DFT results

Compound  System  Functional  Remark  Wavenumber of the soft transverse optical phonon polarised along a [cm⁻¹]  Frequency of the soft mode polarized along b [cm⁻¹]  Soft-mode frequency along the c axis [cm⁻¹]  Soft-mode dielectric strength normalised to the sum over all polar phonons (E ∥ a)  Soft-mode fraction of the ionic dielectric constant along b  c-axis soft-mode contribution normalized to the c-axis ionic dielectric constant
Sn-doped SrTiO₃ perovskite (6 Sn replacing Ti per 8 f.u.)  one SQS supercell relaxed to zero stress, P21 symmetry, pseudocubic a ≤ b ≤ c  PBEsol  the same calculation in r2SCAN+rVV10 missed its lab check; omits the quantum motion that keeps real SrTiO3 non-polar  112  129  143  0.12  0.10  0.18